Compound & Space group & Method & Incompressibility [GPa] \\
\hline
ScTiNi₂Be₁₈Si₄ & I4/mcm & r²SCAN & 135 \\
Zr5Pt3C & P63/mcm & r²SCAN & 172 \\
Sc₂Zr₃S₅ & P6̄m2 & r²SCAN+rVV10 & 133 \\
rock salt lead polonide & - & r²SCAN+rVV10 & 42 \\